Calculated properties

formula & space group & theory & result \\
\hline
triclinic C13H14FeO5 & P-1 & r2SCAN+rVV10 & Fe 3d PDOS per atom integrated over occupied states 6.8; occupied Fe 3d band center relative to the valence band maximum -1.60 eV; H 1s PDOS per atom integrated over occupied states 0.7; occupied H 1s band center relative to the valence band maximum -5.02 eV; C 2p PDOS per atom integrated over occupied states 2.7; occupied C 2p band center relative to the valence band maximum -4.80 eV \\
orthorhombic La2Pt3Zn2 & Cmcm & r2SCAN & La 5d PDOS per atom integrated over occupied states 2.2; centroid of the occupied La 5d PDOS (EF = 0) -3.13 eV; La 4f PDOS per atom integrated over occupied states 0.2; centroid of the occupied La 4f PDOS (EF = 0) -2.38 eV; Pt 5d PDOS per atom integrated over occupied states 9.1; centroid of the occupied Pt 5d PDOS (EF = 0) -3.35 eV \\
monoclinic NH4Li(H2PO4)2 & P21/c & r2SCAN+rVV10 & H 1s PDOS per atom integrated over occupied states 0.4; occupied H 1s band center relative to the valence band maximum -6.80 eV \\
tetragonal Zr2NiPdCu2Ga2 & P-4m2 & r2SCAN & Cu 3d PDOS per atom integrated over occupied states 9.7; centroid of the occupied Cu 3d PDOS (EF = 0) -3.41 eV; Ga 4s PDOS per atom integrated over occupied states 1.2; centroid of the occupied Ga 4s PDOS (EF = 0) -7.17 eV; Ga 4p PDOS per atom integrated over occupied states 2.7; centroid of the occupied Ga 4p PDOS (EF = 0) -3.13 eV \\
rhombohedral RbTl(SeO4)2 & R-3 & r2SCAN & Se 4p PDOS per atom integrated over occupied states 1.4; occupied Se 4p band center relative to the valence band maximum -4.94 eV; O 2p PDOS per atom integrated over occupied states 4.9; occupied O 2p band center relative to the valence band maximum -1.95 eV \\
orthorhombic MnTa2S5 & Cmcm & r2SCAN+rVV10 & Mn 3d PDOS per atom integrated over occupied states 5.6; centroid of the occupied Mn 3d PDOS (EF = 0) -2.58 eV; Ta 5d PDOS per atom integrated over occupied states 3.8; S 3p PDOS per atom integrated over occupied states 4.5; centroid of the occupied S 3p PDOS (EF = 0) -3.89 eV \\
monoclinic La2ZnIrO6 & P21/c & r2SCAN & La 5d PDOS per atom integrated over occupied states 1.1; occupied La 5d band center relative to the valence band maximum -4.24 eV; La 4f PDOS per atom integrated over occupied states 0.2; occupied La 4f band center relative to the valence band maximum -3.10 eV; Zn 3d PDOS per atom integrated over occupied states 9.9; occupied Zn 3d band center relative to the valence band maximum -5.88 eV \\
orthorhombic Cs2AgCdCl5 & Cmc21 & r2SCAN+rVV10 & Cs 5p PDOS per atom integrated over occupied states 6.0; occupied Cs 5p band center relative to the valence band maximum -6.93 eV; Ag 4d PDOS per atom integrated over occupied states 9.9; occupied Ag 4d band center relative to the valence band maximum -1.76 eV; Cd 4d PDOS per atom integrated over occupied states 10; occupied Cd 4d band center relative to the valence band maximum -7.57 eV \\